Computed values

[rev-vdW-DF2//r2SCAN+rVV10] bulk MgF2 (P42/mnm), etch reaction MgF2(s) + CH3OH(g) → MgF(OCH3)(g) + HF(g) (remark: only r2SCAN+rVV10 has a lab check's verdict): overall reaction energy per removed atom = 4.48 eV
[CCSD(T)//ωB97X-D3(BJ)] gaseous Ru(OMe), name: methoxoruthenium (remark: not checked against measurements; a ground state's spin is unsure): adiabatic electron affinity (AEA) = 1.18 eV, anion VDE = 1.31 eV
[HSE06 at r2SCAN's lattice] monoclinic zirconium oxide (#14), Si-H pair (Si_Zr–H_i), charge -1, C1 symmetry: length of the defect's Si-H bond = 1.407 angstrom
[r2SCAN+rVV10] amorphous SiO2 surface with an OH density of 4.1 nm⁻², full inhibitor layer of (dimethylamino)trimethylsilane (bound by SiMe3(NMe2) + H* → SiC3H9* + C2H7N), 1.45 nm² cell, 2.8 molecules per nm² (remark: one patch of a glass that a learned potential made; the slab has a lower form): slab HOMO energy vs. vacuum = -6.93 eV, lowest unoccupied level of the slab relative to vacuum = -1.22 eV
[harmonic transition-state theory on r2SCAN+rVV10//rev-vdW-DF2] the reaction RhCl(PF3)2* + AlCl2* → Rh(PF3)2* + AlCl3* on Al/Rh-terminated RhAl(110) (remark: the same calculation in rev-vdW-DF2 missed its lab check on barriers): log10(k_rev/s⁻¹) at 300 °C, per site at unit coverages = 7.2
[RPBE on r2SCAN geometries] cubic Al3Sc (scandium trialuminide) (#221), substitutional Zn on the Al site (Zn_Al), rich limits set by the pure elements or spontaneous vacancies, ignoring other compounds (remark: not checked against measurements): solution energy of Zn under Al-rich conditions, relative to bulk Zn = 0.03 eV, solution energy of Zn under Sc-rich conditions, relative to bulk Zn = -0.55 eV
[HSE06 on r2SCAN geometries] low-density non-crystalline InGaZnO4 (mass density 5.53 g/cm³), In atom (with a share of the trapped electrons; neighbours O at 2.16, 2.22, 2.23 and 2.26 Å; nearest metal Zn at 2.95 Å; 2.74 Å from the defect) at interstitial H (charge -1; as a hydroxyl; nearest metals In at 2.6 Å, In at 2.7 Å, In at 2.9 Å, Ga at 3.1 Å and In at 3.3 Å) (remark: such values missed their lab check, which had only other elements; a learned potential made the glass; metals trap two of the electrons, and in HSE06 such forms are almost never as stable as charge +1): C_Q(¹¹⁵In) = 157 MHz, quadrupolar asymmetry = 0.57
[rev-vdW-DF2//r2SCAN+rVV10] otherwise H-terminated Si(110), reaction Cl* + H* → HCl(g) (recombinative desorption) at two bonded surface atoms (Ge-Cl and Ge-H), 1.25 nm² cell (remark: not checked against measurements): net reaction energy to the desorbed, separated products = 1.87 eV, ΔE_rxn (adsorbed products, before desorption) = 1.62 eV, ΔE_des of the gaseous product = 0.25 eV